DFT results

Within DFT (PBEsol), a 4H-GaN layer (d = 40 µm, doping N = 2·10¹⁵ cm⁻³) is found to have a mixing energy relative to the binary end members of 3.4 meV per atom.